DFT results

Crystal  Case  Theory  Remark  Result
S on Si's site near the interface of pseudomorphic Si0.75Ge0.25 on Si(001)  z = 3.3 Å into Si0.75Ge0.25, with z = 0 at interface 1  r²SCAN  one site in one model; the same calculation in HSE06 missed its lab check  energy of the +1/0 transition level relative to the valence-band edge of Si0.75Ge0.25 0.42 eV
a Ge vacancy near the interface of SiO2 on Si0.75Ge0.25(001) strained to Si  4.7 Å into the Si0.75Ge0.25 from interface 2, at a site bonded to 1 Ge + 3 Si  HSE06  one site in one model; the defect moves or rebonds away from this site; not converged with the cell's size; this method missed its lab check  energy of the -1/-2 transition level relative to the valence-band edge of Si0.75Ge0.25 0.81 eV; (-1/-2) charge transition level below the CBM of Si0.75Ge0.25 0.10 eV; trap energy ET − EV for the -1/-2 transition, with respect to the a-SiO2 valence band 5.21 eV; thermodynamic transition level (-1/-2), energy below the conduction band minimum of amorphous SiO2 2.26 eV
a Si vacancy near the interface of HfO2/SiO2 on Si0.75Ge0.25(001) strained to Si  7.3 Å into the Si0.75Ge0.25 from interface 4, the lower (001) face of Si0.75Ge0.25 against SiO2, at a site bonded to 1 Ge + 3 Si  HISS  one site in one model; a nearby site is lower; a lower state of another sort isn't counted; includes a wider rearrangement of the stack; not converged with the cell's size; the same calculation in HSE06 missed its lab check  energy of the 0/-1 transition level relative to the valence-band edge of Si0.75Ge0.25 0.59 eV; energy of the -1/-2 transition level relative to the valence-band edge of Si0.75Ge0.25 0.92 eV